Computed values

| Crystal | Space group | Case | Theory | Result |
|---|---|---|---|---|
| tetragonal Nb4GaSi | P4/mcc | - | r²SCAN | 400–700 nm absorption cross section per volume of a sphere in water in the small-particle limit 12 μm²/μm³; 700–1350 nm absorption cross section per volume of a sphere in water in the small-particle limit 4.1 μm²/μm³ |
| Zr6GaSn | Pm-3 | 119Sn Mössbauer spectrum | r²SCAN | δ_IS (Sn, rel. to CaSnO3 or SnO2) 1.53 mm/s; QS(Sn) 0.00 mm/s |
| monoclinic Pb5S2Br6 | C2/m | - | r²SCAN+rVV10 | occupation n_6s per Pb atom 1.9; centroid of the occupied Pb 6s PDOS (E_VBM = 0) -6.78 eV; occupation n_6p per Pb atom 1.5; occupation n_3p per S atom 4.6; centroid of the occupied S 3p PDOS (E_VBM = 0) -1.81 eV; occupation n_4p per Br atom 5.4 |
| monoclinic MgNi2O4 | Cm | - | r²SCAN+U | 11 component of the elastic stiffness tensor in Voigt notation 301 GPa; 12 component of the elastic stiffness tensor in Voigt notation 137 GPa; 13 component of the elastic stiffness tensor in Voigt notation 112 GPa; 22 component of the elastic stiffness tensor in Voigt notation 281 GPa; 23 component of the elastic stiffness tensor in Voigt notation 115 GPa; 33 component of the elastic stiffness tensor in Voigt notation 304 GPa |
| HgMn4Cl8 | C2/m | - | r²SCAN+U | V/N 24.4 Å^3/atom |
| YScTa2Ge2 | P4mm | - | r²SCAN | V/N 20.1 Å^3/atom |
| Mg2MoO4(SeO3) | P21 | - | r²SCAN | hydrostatic pressure coefficient of the energy gap 37.0 meV/GPa; computed V(dE_g/dV) -1.73 eV; computed V(∂E_g^dir/∂V) -0.82 eV; incompressibility K 46.7 GPa |
| tetragonal KBaNpS4 | I4mm | - | r²SCAN+rVV10 shifted to the HSE06 gap | refractive index at 589 nm (E ⊥ c) 2.87; index of refraction for c-polarized light (589 nm) 2.70 |
| tetragonal CaAg2P2 | I4/mmm | - | r²SCAN | CIELAB lightness L* 71; CIELAB a* (+ red, − green) -3; CIE b* 0.00; CIELAB chroma 3 |
| rhombohedral TlAg6F12 | R-3 | - | r²SCAN | absolute local spin moment on Ag including SOC 0.31 μB; net spin moment with SOC 2.94 μB per formula unit |
| Ac4NiAl3O12 | I4/mmm | - | r²SCAN+U | V/N 11.6 Å^3/atom |
| Sc5Rh4Au | P4/mmm | - | r²SCAN | real part ε_1 of the complex permittivity for 633 nm light -6.0; imaginary permittivity ε″ at 633 nm 8.2 |